[r²SCAN] TaN (P-62m), Zr diffusion by exchange with a vacancy, on Ta's site, paired with a vacancy of Ta (remark: not checked against measurements; activation energies built on it missed their lab check): migration barrier (within the (001) plane) = 3.58 eV, upper bound on the migration barrier (in all three dimensions) = 4.06 eV, top of the highest hop in which the guest moves (above the lowest guest-vacancy pair) = 2.73 eV
[r2SCAN + T-matrix and Boltzmann transport] wurtzite AlN (P63mc), As substitutional on Al (As_Al), charge -1, 1 unpaired electron, no free-carrier scattering, 1e20 defects/cm³, 300 K, relaxation-time approximation (remark: this method missed its lab check on dopants that give free carriers; the defect's scattering is probably a little low; leaves out scattering by the defect's spin or reorientation): phonon frequency (below which 50% of the heat is carried) = 4.1 THz, phonon mean free path (below which 50% of the heat is carried) = 67 nm
[DD-PBE0 on r2SCAN geometries] additional copper atom in the amorphous HfO2 matrix, charge +1, mean over cells (remark: not checked against measurements; a learned potential made the glass; a lower path may be missing): barrier to migrate 10 Å from its lowest site = 2.13 eV
[HSE06 ΔSCF] SiO2/4H-SiC(11-20) structure after nitridation, N atom (bonded to 1 H at 1.03 Å and 3 Si at 1.84 to 1.87 Å; bonded to the added H; 1.1 Å into the 4H-SiC from the interface) at interstitial H (charge +1; 1.9 Å into the 4H-SiC from the interface) in a stack (remark: atoms' shifts narrowly missed their lab check; one small model of the interface): core-level N 1s binding-energy shift (relative to the same atom without the defect) = 2.41 eV
[r2SCAN ΔSCF on r2SCAN+rVV10 geometries] pristine Cu(100), O atom (in OH; bonded to H, and to 4 Cu of the surface) of the adsorbed product of the step H2O → OH* + H* (H2O dissociates at a bond to H), coverage 0.99 per nm² (remark: the product may have lower forms): core-level O 1s binding energy (from the Fermi level, calibrated to one measured line) = 531.40 eV
[rev-vdW-DF2] pristine Pt(111), ordered monolayer of the carboxylic acid C7HF5O2 (R-COOH → RCOO* + ½ H2, R = pentafluorophenyl) (remark: not checked against measurements; a small difference, which magnifies errors): reaction energy per added molecule (on going from 3.00 to 3.75 per nm², negative if favourable) = -1.4 eV, reaction energy per added molecule (on going from 3.75 to 4.28 per nm², negative if favourable) = -1.0 eV
[r2SCAN with a full core hole] amorphous phase of InGaZnO4 (270 K/ps quench), O atom (of those within 4 Å) whose 1s level changes most at an O vacancy (charge 0) (remark: such values missed their lab check; a learned potential made the glass; some sites may ionize in a larger cell; some sites aren't minima in HSE06; some sites include a lasting rearrangement of the glass): onset of the O K-edge absorption (where the cross-section reaches 0.25 Mb, with 1 eV broadening, calibrated to ZnO's measured peak, mean over 32 sites) = 531.67 eV, onset of the O K-edge absorption (where the cross-section reaches 0.25 Mb, with 1 eV broadening, calibrated to ZnO's measured peak, lowest of 32 sites) = 530.55 eV, onset of the O K-edge absorption (where the cross-section reaches 0.25 Mb, with 1 eV broadening, calibrated to ZnO's measured peak, highest of 32 sites) = 532.74 eV, scatter (1σ) of the onset of the O K-edge absorption (over 32 sites) = 0.55 eV, onset of the O K-edge absorption (where the cross-section reaches 0.25 Mb, with 1 eV broadening, calibrated to ZnO's measured peak, mean over the 3 sites where it's bonded to 2 Ga and 1 Zn) = 532.40 eV, onset of the O K-edge absorption (where the cross-section reaches 0.25 Mb, with 1 eV broadening, calibrated to ZnO's measured peak, mean over the 3 sites where it's bonded to 2 In, 1 Ga and 1 Zn) = 531.53 eV
[r2SCAN+rVV10] β-Si3N4(0001) with 6.0 NH2 and 6.0 NH per nm², band of the symmetric Si-C stretch of CH3 bonded to Si (mixed with the symmetric Si-N stretch of NH bonded to two Si; 2 modes per cell) at the reacting site after the step N-H* + SiMe3(NMe2) → N-SiMe2(NMe2)* + CH4, 1.5 nm² cell (remark: the product may have lower forms): mean length of the stretching bonds = 1.871 Å, Cartesian force constant between the bond's two atoms (along the bond) = 14.4 eV/Å², share of the named motion in the band = 29 %
[DD-PBE0 on HSE06 geometries] sinoite (Si2N2O), vanadium substitutional on Si, charge 0, spin 1/2, about C1 symmetry, nucleus: V with 1 O at 1.75 Å and 3 N at 1.84 to 1.85 Å, part of the defect and with the most spin (remark: transition-metal guests' couplings missed their lab check; the orbital term is left out, and may be large): axial ⁵¹V hyperfine coupling b (A∥ = a + 2b) = -94.3 MHz
[r²SCAN] ZnS in the cubic F-43m structure with 6.25% of the S atoms replaced by Br (1.6×10²¹ cm⁻³), periodic array of neutral dopants, at the undoped r2SCAN lattice, no spin-orbit coupling (remark: the same calculation in HSE06 missed its lab check; the sampled k-points may miss some valleys): optical effective mass of the electrons = 0.495 m_e, unscreened plasma energy = 2.11 eV
[r2SCAN on r2SCAN+rVV10 geometries] bare Cu2O(111), surface O atom (bonded to 3 Cu, and to Si of the adsorbate; 0.1 Å above the adsorbate-free surface's top heavy atom) beside reacted SiCl4 (split into Cl3Si (on Cu and O) and Cl (on Cu)), coverage 0.81 per nm² (remark: another termination may be more stable; the surface is metastable, as it has a lower form; includes a rearrangement of the slab; other products may be lower): Bader charge of O (ground state) = -1.44 e, Bader charge of O (with the core hole, counting its charge) = -0.90 e
[r2SCAN+rVV10] bare Mo(110) surface, band of the symmetric C-H stretch of CH3 bonded to N (one mode per cell) at the reacting site after the step NMe2* → NMe* + CH3* (earlier: NMe2 is adsorbed alone), 1.1 nm² cell (remark: such values missed their lab check in r2SCAN+rVV10; the product may have lower forms): harmonic wavenumber = 2971 cm-1, anharmonic wavenumber (Morse estimate) = 2837 cm-1, harmonic wavenumber with D in place of H = 2128 cm-1
[HSE] near-interface O vacancy in HfSiO4/Si(001), 2.7 Å into the amorphous HfSiO4 from interface 1, the upper (001) face of Si against HfSiO4, at a site bonded to 2 Hf + 1 Si, Fermi level at the VBM of Si, against O2 molecules (remark: one site in one model; not checked against measurements): formation energy (charge 0) = 6.36 eV
[r²SCAN] Ti substituting for Cu at the coincidence interface of Al-terminated θ-CuAl2(001) with TiN(001), one solute atom per 0.72 nm², matched at 1:4 surface cells, rotated by 0°, TiN strained by 0.3% and 0.3% (remark: not checked against measurements; an idealized interface, with no sites tried inside the TiN): segregation energy from a substitutional site in bulk CuAl2 (negative if bound) (most stable site) = -0.44 eV
[RPBE ΔSCF on r2SCAN+rVV10 geometries] bare NiAl (110) substrate, C atom (bonded to 2 H and 2 C; one of 2 alike) of intact adsorbed BuSH, coverage 1.08 per nm² (remark: not checked against measurements; the hole is probably overscreened in this small cell): core-level C 1s binding-energy shift (relative to C bonded to 2 H and 2 C in gaseous BuSH, the lower in binding energy of 2 such, after adding the adsorbate-free surface's work function) = -0.82 eV
[ωB97M-V//ωB97X-D3(BJ)] gaseous Ni(Me-amd)(HCOO), Me-amd: N,N'-dimethylacetamidinate (remark: spin-contaminated): ground-state spin multiplicity = 1
[HSE06-D3(BJ)//r2SCAN+rVV10 with a CCSD(T) cluster correction] H-covered Ge(110), reaction GeH3(g) + H* → GeH4(g) (abstraction by a radical) at a surface Ge atom, 1.36 nm² cell (remark: r2SCAN+rVV10 missed its lab check on barriers; no saddle was found): overall barrier (largest rise from any state to a later one, desorption included) = 0.21 eV
[r2SCAN+rVV10] polar orthorhombic (Pca21) Hf0.5Zr0.5O2 with Lu on 6.25% of the cation sites and compensating vacancies on 1.56% of the O sites, clamped to the polar phase's (111) plane at -2% biaxial strain, in its own lowest orientation, one quasi-random Hf15Zr15Lu2O63 cell: effective coordination number of O = 3.4, mean bond length of O = 2.125 Å
[r2SCAN on r2SCAN+rVV10 geometries] amorphous-phase Al3O3N, reaction Al-N + NH3 → Al-NH2 + H-N of one molecule with one Al-N bond, at one 2.04 Å bond picked for a low transition state, with the attacked Al bonded to 1 O and 3 N, and the leaving N to 4 Al at angles of 107°, 110° and 112° to the bond (remark: the same calculation in r2SCAN+rVV10 missed its lab check on reaction energies; a learned potential made the glass; other bonds change too; the search is unsure in glasses with a metal): reaction energy (from the free gas and the empty glass, negative if favourable) = 0.38 eV
[r2SCAN+rVV10] a shorted capacitor of wurtzite Al0.67Sc0.33N (0001) between Mo(110) electrodes, 8 cation planes thick, ordered alloy with zigzag chains of the rarer cation, bcc Mo strained to fit the film, abrupt single-domain model, with 1/3 N added for each outermost cation at its top interface, at the bottom electrode (remark: this method missed its lab check; an electrode reconstructed; includes any change in the interface's bonding): change in the electron barrier on polarization switching (pointing away from the electrode minus toward it) = -0.38 eV, effective screening length = -0.015 Å
[GGA-PBEsol] hydroxylated monoclinic HfO2(-111), with 2.3 terminal OH and 2.3 bridging OH per nm², band of the bend of OH bonded to two Hf (mixed with the bend of CH bonded to two C and Ru; the 2nd highest in wavenumber of 4 such; one mode per cell) at the reacting site after the step O-H* + RuCp2 → O-Ru(C5H5)* + CpH, 1.3 nm² cell (remark: not checked against measurements; the product may have lower forms): infrared intensity (per cell, field normal to the surface) = 15 km/mol
[r2SCAN+rVV10] (101)-oriented alpha-cristobalite SiO2 with a silanol number of 4.9 OH/nm2 (all single silanols), reaction In-O-H* + SiCl4 → In-O-SiCl3* + HCl (next cycle's ligand exchange; following O-H* + InMe3 → O-InMe2* + CH4 and then O-InMe2* + H2O → O-InMe(OH)* + CH4 and then O-InMe(OH)* + H2O → O-In(OH)2* + CH4; the grafted In is bonded to one O and one OH of the surface), 1.63 nm² cell (remark: other bonds change too; the starting surface has a lower form): highest occupied level of the slab (after the step, with any gaseous product gone, relative to vacuum) = -7.95 eV, lowest unoccupied level of the slab (after the step, with any gaseous product gone, relative to vacuum) = -2.81 eV, change in the cell's outward dipole (after the step, with any gaseous product gone, from the surface before the step) = -0.16 e Å
[RPBE on rescaled r2SCAN geometries] Ru (P63/mmc), free-standing (11-20) slab, 0.68 nm thick,, 5 atomic layers, with 5 N atoms/nm² adsorbed in an ordered layer on the top face, 300 K, current along [1-100] (remark: not checked against measurements; functionals differ widely on its moments): ballistic conductance per width = 5.92 G₀/nm, ballistic conductance per cross-sectional area = 0.671 ×10¹⁵ S/m², ratio to the bulk's ballistic conductance per area = 0.485, ratio to the bulk's conductivity (at the same constant relaxation time) = 0.162, share of the ballistic conductance in the majority spin channel = 56 %, ratio to the clean film's ballistic conductance (along the same crystal direction) = 0.751
[B3LYP-D4/C-PCM] third transition state in the aqueous cleavage of the Ge-Si bond of Ge(OH)-Si at a corner of a ten-atom cage cut from silicon and capped with H, as on a (111) face, with Si elsewhere (a cluster model of SiGe) by OH⁻, 3 further explicit waters, etchant at 1 mol/L, associative path; at this point: H transfer: Ge-Si distance (bond to the leaving group) = 4.173 Å, magnitude of the imaginary frequency = 1440 cm-1
[CCSD(T)//ωB97X-D3(BJ)] fragmentation of gaseous ZrCl3(O2CH) into ZrCl3 and O2CH⁻ upon electron capture (remark: not checked against measurements): thermochemical threshold energy at 0 K = 1.88 eV
[LAK on r2SCAN geometries] amorphous oxide with a metal composition of In:Ga:Zn = 1:2:1, Ga atom (bonded to 4 O; 3.66 Å from the defect) at an O vacancy holding one H (charge +1; as H on metal; the missing O was bonded to 1 In and 2 Ga; nearest metals Ga at 1.6 Å, Ga at 2.8 Å, In at 2.8 Å, In at 2.9 Å and Zn at 3.2 Å) (remark: such values missed their lab check; a learned potential made the glass): quadrupole coupling C_Q of ⁷¹Ga = 14.8 MHz
[r2SCAN+rVV10] unsupported (01-11) film of hexagonal (P-3m1) La2O3, 6 cation layers thick, indexed on a 3.9 × 3.9 × 6.1 Å cell, 2×1 cell, with 8 H2O taken up on each face per 55 Å² cell (remark: not checked against measurements; some molecules are loosely bound and turn easily; sensitive to the arrangement of H; the k-mesh can miss a band edge): electron affinity (from the bulk band edge, mean of both faces) = 0.92 eV
[rev-vdW-DF2] Al(hfac)I2 adsorbed on Al/Cu-terminated η2-CuAl(001) (axes b < c < a), hfac: hexafluoroacetylacetonate: shortest bond from adsorbate I to surface Al = 2.82 Å, shortest bond from adsorbate O to surface Al = 1.96 Å, shortest bond from adsorbate C to surface Al = 2.22 Å, longest Al-I bond length within the adsorbate = 2.60 Å, longest Al-O bond length within the adsorbate = 1.85 Å, longest O-C bond length within the adsorbate = 1.48 Å
[r²SCAN] ordered Hf0.5Zr0.5O2 (Pc), Si–Ta defect pair (Si_Hf–Ta_Hf), polar orthorhombic phase, Hf and Zr in alternate (001) planes, charge -1 (remark: such values missed their lab check): initial-state O 1s binding-energy shift from the perfect crystal (one atom 3.2 Å from the defect's centre) = 0.00 eV, initial-state O 1s binding-energy shift from the perfect crystal (one atom 3.3 Å from the defect's centre) = -0.69 eV, initial-state O 1s binding-energy shift from the perfect crystal (one atom 3.5 Å from the defect's centre) = -0.11 eV, initial-state O 1s binding-energy shift from the perfect crystal (one atom 3.6 Å from the defect's centre, the lower in value of 2 sorts there) = -0.73 eV, initial-state O 1s binding-energy shift from the perfect crystal (one atom 3.6 Å from the defect's centre, the higher in value of 2 sorts there) = 0.15 eV, initial-state O 1s binding-energy shift from the perfect crystal (one atom 3.8 Å from the defect's centre) = 0.19 eV
[HSE] Cl-decorated Si dangling-bond defect (two Si-Si back bonds, one Si-O back bond) close to the Si(001)-Al2O3 interface, 0.6 Å into the Si from interface 1, the upper (001) face of Si against Al2O3 (remark: one site in one model): net spin moment (charge state 0) = 0.00 μB, length of the Cl atom's shortest bond, to Si (charge state 0) = 2.089 Å, intrinsic atomic orbital (IAO) charge of the Cl atom (charge state 0) = -0.25 e
[r²SCAN] amorphous oxide with a metal composition of In:Ga:Zn = 2:1:3, O atom (bonded to 2 In and 2 Zn; to 1 In and 3 Zn without the defect; 3.74 Å from the defect) at an O vacancy (charge +2; the missing O was bonded to 1 Ga and 3 Zn; nearest metals Zn at 2.3 Å, Zn at 2.4 Å, Zn at 2.6 Å, Ga at 3.0 Å and Zn at 3.4 Å) (remark: such values missed their lab check; a learned potential made the glass): quadrupole coupling C_Q of ¹⁷O = 2.29 MHz, field-gradient asymmetry η = 0.82
[HSE] corundum (Al2O3), vanadium substitutional on Al, charge +1, spin 1/2, about C1 symmetry, nucleus: O with 3 Al at 1.87 to 2.00 Å and 1 V at 1.91 Å, 1.91 Å from the atom with the most spin: principal ¹⁷O hyperfine value (smallest in size) = 6.82 MHz, principal ¹⁷O hyperfine value (middle in size) = 8.29 MHz, principal ¹⁷O hyperfine value (largest in size) = -10.7 MHz, core-polarization part of the isotropic ¹⁷O hyperfine coupling = 2.41 MHz